| crystal | system | method | remark | result |
|---|---|---|---|---|
| flat, uncovered (110) face of CaSi in the CrB structure, ending in a layer of Si atoms | terminated with the top layer 0.57 Å above the next ((Si)) layer, (1×1) surface cell | PBEsol + Boltzmann transport | the same calculation in r2SCAN missed its lab check on pure metals | diffuseness 1 - p of electron scattering (share of drift momentum lost, 0 if specular) 0.535; added resistivity times thickness per surface of a thick film (averaged over current directions) 29.07 μΩ cm nm; added resistivity times thickness per surface of a thick film (current along [001]) 4.09 μΩ cm nm; added resistivity times thickness per surface of a thick film (current along [1-10]) 54.12 μΩ cm nm; diffuseness 1 - p of electron scattering (share of drift momentum lost, 0 if specular) (before relaxation) 0.576; added resistivity times thickness per surface of a thick film (if it were fully diffuse) 54.31 μΩ cm nm |
| fcc Ir(111) dosed at random with F to 7.8 atoms/nm² and then annealed | mean value from 2 model surfaces, 102 Å² per periodic surface cell | PBEsol + Boltzmann transport | the same calculation in r2SCAN missed its lab check | diffuseness 1 - p of electron scattering (share of drift momentum lost, 0 if specular) 0.825; added resistivity times thickness per surface of a thick film 4.85 μΩ cm nm |
| bcc Mo(211) roughened by a compact island of about half a monolayer of its own atoms | surface cell area 146 Å² | r2SCAN + Boltzmann transport | this method missed its lab check | diffuseness 1 - p of electron scattering (share of drift momentum lost, 0 if specular) 0.761; added resistivity times thickness per surface of a thick film (averaged over current directions) 8.73 μΩ cm nm; added resistivity times thickness per surface of a thick film (current along [1-1-1]) 7.59 μΩ cm nm; added resistivity times thickness per surface of a thick film (current along [01-1]) 9.87 μΩ cm nm |
| C54 TiSi2(001) under a thin melt-quenched SiC layer | layer of 45 atoms per nm², mean of 2 samples, 157 Å² surface cell, with a the shortest axis and c the longest | LAK + Boltzmann transport | the same calculation in r2SCAN missed its lab check on pure metals; a learned potential made the layer; the bare face reconstructs in this cell | diffuseness 1 - p of electron scattering (share of drift momentum lost, 0 if specular) 0.795; added resistivity times thickness per surface of a thick film (averaged over current directions) 13.02 μΩ cm nm; added resistivity times thickness per surface of a thick film (current along [100]) 14.36 μΩ cm nm; added resistivity times thickness per surface of a thick film (current along [010]) 11.66 μΩ cm nm |